Computed values

Within PBEsol, BiGaO<sub>3</sub> in C2/m is found to have a calculated band gap E<sub>g</sub> of 1.60 eV.
K<sub>3</sub>NbO<sub>8</sub> in I-42m was studied in PBE0@PBE, where its calculated band gap E<sub>g</sub> equals 5.89 eV.
Within r2SCANh, lithium aluminum telluride (LiAlTe<sub>2</sub>) in R3m is found to have a calculated band gap E<sub>g</sub> of 1.36 eV.
Pb<sub>2</sub>BiPO<sub>6</sub> in P4/mmm was studied in HSE06, where its calculated band gap E<sub>g</sub> equals 0.00 eV.
MgZn<sub>5</sub>O<sub>6</sub> in P31m (+2% biaxial strain in the (10-10) plane, other dimensions held) was studied in PBE0@PBE, where its calculated band gap E<sub>g</sub> equals 3.44 eV.
Within SCAN, B2 nickel monoaluminide in Pm-3m (at 10 GPa) is found to have a calculated band gap E<sub>g</sub> of 0.00 eV. As measured, NiAl (CsCl structure, Pm-3m) at ambient pressure has a band gap of 0 eV (metallic, no gap).
Within PBE+D3(BJ), SrSnPb<sub>2</sub> in P4/mmm (at 0.5 GPa) is found to have a calculated band gap E<sub>g</sub> of 0.00 eV.
Within revTPSS, VCoNiSi6 in I4mm (+2% biaxial strain in the (001) plane) is found to have a calculated band gap E<sub>g</sub> of 0.00 eV.